First-principles data

LAK on r²SCAN geometries predicts that a Ga atom (bonded to 5 O; to 6 O without the defect; 2.33 Å from the defect) at an O vacancy holding one H (charge -1; as H on metal; the missing O was bonded to 2 In, 1 Ga and 1 Zn; nearest metals In at 1.3 Å, In at 2.1 Å, Ga at 2.3 Å, Zn at 2.7 Å and Ga at 3.4 Å) in amorphous InGaZnO4 (cooled at 3 K/ps) (remark: such values missed their lab check; a learned potential made the glass; metals trap two of the electrons, and in HSE06 such forms are almost never as stable as charge +1) has a quadrupole coupling C_Q of ⁷¹Ga of -11.2 MHz.
LAK on r²SCAN geometries predicts that a Ga atom (bonded to 4 O; 3.34 Å from the defect) at interstitial H (charge -1; as a hydroxyl; nearest metals In at 2.6 Å, In at 2.7 Å, Ga at 2.8 Å, In at 2.8 Å and In at 3.0 Å) in In-Ga-O in the amorphous phase (In:Ga at. ratio 1:1) (remark: such values missed their lab check; a learned potential made the glass; the structure isn't a minimum in HSE06; metals trap two of the electrons, and in HSE06 such forms are almost never as stable as charge +1; includes a lasting rearrangement of the glass; the sign means little, as η is near 1) has a quadrupole coupling C_Q of ⁷¹Ga of -15.5 MHz.
DFT (r2SCAN) predicts that a Ga atom (bonded to 5 O; 3.30 Å from the defect) at an O vacancy holding two H (charge 0; as two H on metals; the missing O was bonded to 2 Ga and 2 Zn; nearest metals Zn at 1.8 Å, Ga at 2.0 Å, Ga at 2.1 Å, Zn at 2.3 Å and Ga at 3.3 Å) in Ga-Zn-O in the amorphous phase (Ga:Zn at. ratio 5:1) (remark: such values missed their lab check; a learned potential made the glass) has a quadrupole coupling C_Q of ⁷¹Ga of 14.0 MHz and a field-gradient asymmetry η of 0.80.
HSE06 on r²SCAN geometries predicts that a Ga atom (with a share of the trapped electrons; neighbours O at 1.83, 1.86 and 1.92 Å; nearest metal Ga at 2.40 Å; 1.61 Å from the defect) at an O vacancy holding one H (charge -1; as H on metal; the missing O was bonded to 3 Ga; nearest metals Ga at 1.6 Å, Ga at 1.8 Å, Ga at 2.1 Å, Ga at 3.4 Å and Ga at 3.6 Å) in amorphous In-Ga-Zn oxide (In:Ga:Zn = 1:3:2) (remark: such values missed their lab check; a learned potential made the glass; metals trap two of the electrons, and in HSE06 such forms are almost never as stable as charge +1) has a quadrupole coupling C_Q of ⁷¹Ga of -25.5 MHz and a field-gradient asymmetry η of 0.62.
HSE06 on r²SCAN geometries gives a Ga atom (bonded to 4 O; 3.82 Å from the defect) at an O vacancy holding two H (charge 0; as two H on metals; the missing O was bonded to 3 Ga; nearest metals Ga at 1.8 Å, Ga at 1.8 Å, Ga at 2.5 Å, Ga at 3.1 Å and Ga at 3.5 Å) in amorphous Ga₂O₃ (remark: such values missed their lab check; a learned potential made the glass) a quadrupole coupling C_Q of ⁷¹Ga of -17.7 MHz.
HSE06 on r²SCAN geometries predicts that a Ga atom (bonded to 4 O; 3.73 Å from the defect) at interstitial H (charge +1; as a hydroxyl; nearest metals In at 2.4 Å, In at 2.8 Å, Zn at 2.8 Å, In at 2.8 Å and In at 2.9 Å) in amorphous 3:1:1 indium-gallium-zinc oxide (remark: such values missed their lab check; a learned potential made the glass) has a quadrupole coupling C_Q of ⁷¹Ga of 20.6 MHz.
HSE06 on r²SCAN geometries predicts that a Ga atom (bonded to 4 O at 1.82 to 1.84 Å) in amorphous 10:1:1 indium-gallium-zinc oxide (undefected host, quenched structure no. 1) (remark: such values missed their lab check; a learned potential made the glass) has a quadrupole coupling C_Q of ⁷¹Ga of -12.2 MHz.
LAK on r²SCAN geometries gives a Ga atom (bonded to 5 O; 3.34 Å from the defect) at interstitial H (charge -1; as H on metal; nearest metals In at 1.8 Å, In at 2.1 Å, Ga at 3.3 Å, Zn at 3.4 Å and In at 3.6 Å) in amorphous 2:2:1 indium-gallium-zinc oxide (remark: such values missed their lab check; a learned potential made the glass; usually not the lowest form at this charge) a quadrupole coupling C_Q of ⁷¹Ga of -16.0 MHz.
LAK on r²SCAN geometries predicts that a Ga atom (bonded to 5 O at 1.91 to 2.10 Å) in amorphous 1:2:1 indium-gallium-zinc oxide (undefected host, quenched structure no. 1) (remark: such values missed their lab check; a learned potential made the glass) has a quadrupole coupling C_Q of ⁷¹Ga of 22.7 MHz.
LAK on r²SCAN geometries predicts that a Ga atom (bonded to 4 O; 3.47 Å from the defect) at an O vacancy (charge +2; the missing O was bonded to 1 In, 1 Ga and 2 Zn; nearest metals Zn at 2.4 Å, Zn at 2.4 Å, Ga at 2.6 Å, Zn at 3.3 Å and Ga at 3.4 Å) in amorphous 1:1:2 indium-gallium-zinc oxide (remark: such values missed their lab check; a learned potential made the glass; includes a lasting rearrangement of the glass) has a quadrupole coupling C_Q of ⁷¹Ga of -14.0 MHz.
HSE06 on r²SCAN geometries gives a Ga atom (bonded to 5 O at 1.84 to 2.10 Å) in amorphous In-Ga-Zn oxide (In:Ga:Zn = 2:3:1) (defect-free, quenched sample 2) (remark: such values missed their lab check; a learned potential made the glass) a quadrupole coupling C_Q of ⁷¹Ga of -23.7 MHz.
HSE06 on r²SCAN geometries predicts that a Ga atom (bonded to 4 O and 1 H; to 5 O without the defect; 1.83 Å from the defect) at an O vacancy holding two H (charge +2; as one H on metal and a hydroxyl; the missing O was bonded to 3 Ga; nearest metals Ga at 1.6 Å, Ga at 2.0 Å, Ga at 2.3 Å, Zn at 3.1 Å and Ga at 3.2 Å) in Ga-Zn-O in the amorphous phase (Ga:Zn at. ratio 2:1) (remark: such values missed their lab check; a learned potential made the glass) has a quadrupole coupling C_Q of ⁷¹Ga of 23.0 MHz.
HSE06 on r²SCAN geometries predicts that a Ga atom (bonded to 4 O; 3.43 Å from the defect) at an O vacancy (charge 0; the missing O was bonded to 3 Ga; nearest metals Ga at 1.5 Å, Ga at 1.6 Å, Ga at 2.3 Å, In at 3.1 Å and Ga at 3.4 Å) in In-Ga-O in the amorphous phase (In:Ga at. ratio 1:5) (remark: such values missed their lab check; a learned potential made the glass) has a quadrupole coupling C_Q of ⁷¹Ga of 10.9 MHz.
HSE06 on r²SCAN geometries gives a Ga atom (bonded to 5 O; to 6 O without the defect; 2.36 Å from the defect) at interstitial H (charge -1; as a hydroxyl; nearest metals Ga at 2.4 Å, Ga at 2.5 Å, Ga at 2.9 Å, In at 3.1 Å and Ga at 3.3 Å) in amorphous 1:4:1 indium-gallium-zinc oxide (remark: such values missed their lab check; a learned potential made the glass; metals trap two of the electrons, and in HSE06 such forms are almost never as stable as charge +1) a quadrupole coupling C_Q of ⁷¹Ga of 23.1 MHz.
HSE06 on r²SCAN geometries predicts that a Ga atom (neighbours O at 1.85, 1.85 and 1.89 Å; H at 1.60 Å; nearest metal Ga at 3.03 Å; 1.6 Å from the defect) at an O vacancy holding one H (charge +1; as H on metal; the missing O was bonded to 2 In, 1 Ga and 1 Zn; nearest metals Ga at 1.9 Å, Zn at 2.5 Å, In at 2.7 Å, In at 3.1 Å and In at 3.6 Å) in amorphous 3:2:1 indium-gallium-zinc oxide (remark: such values missed their lab check; a learned potential made the glass) has a quadrupole coupling C_Q of ⁷¹Ga of 23.0 MHz and a field-gradient asymmetry η of 0.21.
r²SCAN with semicore states predicts that a Ga atom (bonded to 4 O at 1.85 to 2.00 Å) in amorphous 2:1:1 indium-gallium-zinc oxide (undefected host, quenched structure no. 6) (remark: such values missed their lab check; a learned potential made the glass) has a quadrupole coupling C_Q of ⁷¹Ga of 23.2 MHz.
HSE06 on r²SCAN geometries gives a Ga atom (bonded to 5 O; 2.94 Å from the defect) at interstitial H (charge -1; as a hydroxyl; nearest metals Zn at 2.4 Å, In at 2.6 Å, Zn at 2.6 Å, In at 2.7 Å and Zn at 2.9 Å) in amorphous 5:1:3 indium-gallium-zinc oxide (remark: such values missed their lab check; a learned potential made the glass; it may ionize in a larger cell; metals trap two of the electrons, and in HSE06 such forms are almost never as stable as charge +1; includes a lasting rearrangement of the glass) a quadrupole coupling C_Q of ⁷¹Ga of -6.2 MHz.
LAK on r²SCAN geometries predicts that a Ga atom (bonded to 5 O; 3.82 Å from the defect) at an O vacancy holding two H (charge +2; as one H on metal and a hydroxyl; the missing O was bonded to 3 In and 1 Zn; nearest metals In at 2.0 Å, Zn at 2.1 Å, In at 2.3 Å, In at 2.7 Å and Ga at 3.1 Å) in amorphous 4:2:3 indium-gallium-zinc oxide (remark: such values missed their lab check; a learned potential made the glass) has a quadrupole coupling C_Q of ⁷¹Ga of 7.2 MHz.
HSE06 on r²SCAN geometries gives a Ga atom (bonded to 4 O at 1.83 to 1.86 Å) in Ga-Zn-O in the amorphous phase (Ga:Zn at. ratio 1:1) (undefected host, quenched structure no. 1) (remark: such values missed their lab check; a learned potential made the glass) a quadrupole coupling C_Q of ⁷¹Ga of 11.2 MHz.
HSE06 on r²SCAN geometries gives a Ga atom (bonded to 4 O; 3.51 Å from the defect) at an O vacancy holding two H (charge +2; as one H on metal and a hydroxyl; the missing O was bonded to 1 In and 2 Ga; nearest metals In at 1.8 Å, Ga at 1.8 Å, Ga at 2.7 Å, Ga at 2.9 Å and Ga at 3.5 Å) in In-Ga-O in the amorphous phase (In:Ga at. ratio 3:1) (remark: such values missed their lab check; a learned potential made the glass) a quadrupole coupling C_Q of ⁷¹Ga of -15.7 MHz.
HSE06 on r²SCAN geometries predicts that a Ga atom (bonded to 4 O; to 5 O without the defect; 2.03 Å from the defect) at an O vacancy (charge +2; the missing O was bonded to 1 In and 2 Ga; nearest metals In at 1.9 Å, Ga at 2.0 Å, Ga at 2.1 Å, In at 3.3 Å and In at 3.4 Å) in In-Ga-O in the amorphous phase (In:Ga at. ratio 1:2) (remark: such values missed their lab check; a learned potential made the glass; includes a lasting rearrangement of the glass; the sign means little, as η is near 1) has a quadrupole coupling C_Q of ⁷¹Ga of -13.5 MHz.
r²SCAN with semicore states predicts that a Ga atom (bonded to 4 O at 1.81 to 1.93 Å) in Ga-Zn-O in the amorphous phase (Ga:Zn at. ratio 1:2) (undefected host, quenched structure no. 1) (remark: such values missed their lab check; a learned potential made the glass) has a quadrupole coupling C_Q of ⁷¹Ga of 24.0 MHz.